Simulation summary

| Formula | Space group | Case | Theory | Remark | Result |
|---|---|---|---|---|---|
| Al3Zr4 | P6/mmm | averaged over orientations, single crystal with fully diffuse surfaces | PBEsol + a Boltzmann size-effect model | not checked against measurements; its bulk resistivity comes from a calculation that missed its lab check | square-wire resistivity at 295 K (5 nm wide) 61.6 μΩ cm; square-wire resistivity at 295 K (10 nm wide) 44.0 μΩ cm; square-wire resistivity at 295 K (20 nm wide) 35.3 μΩ cm; square-wire resistivity at 295 K (50 nm wide) 30.4 μΩ cm |
| Ni3Mg2Si | R-3m | (0001) top surface, current along [11-20], single crystal with fully diffuse surfaces | r²SCAN + a Boltzmann size-effect model | not checked against measurements; its bulk resistivity comes from a calculation that missed its lab check | square-wire resistivity at 295 K (5 nm wide) 91.8 μΩ cm; square-wire resistivity at 295 K (10 nm wide) 58.6 μΩ cm; square-wire resistivity at 295 K (20 nm wide) 41.0 μΩ cm |
| SnAuCu | I4/mmm | (111) top surface, current in that plane and perpendicular to [1-10], single crystal with fully diffuse surfaces | r²SCAN + a Boltzmann size-effect model | not checked against measurements; its bulk resistivity comes from a calculation that missed its lab check | square-wire resistivity at 295 K (5 nm wide) 40.2 μΩ cm; square-wire resistivity at 295 K (10 nm wide) 27.8 μΩ cm; square-wire resistivity at 295 K (20 nm wide) 21.5 μΩ cm |
| YNi2Ge2 | I4/mmm | (111) top surface, current in that plane and perpendicular to [1-10], single crystal with fully diffuse surfaces | r²SCAN + a Boltzmann size-effect model | not checked against measurements; its bulk resistivity comes from a calculation that missed its lab check | square-wire resistivity at 295 K (5 nm wide) 31.9 μΩ cm; square-wire resistivity at 295 K (10 nm wide) 23.9 μΩ cm; square-wire resistivity at 295 K (20 nm wide) 19.9 μΩ cm |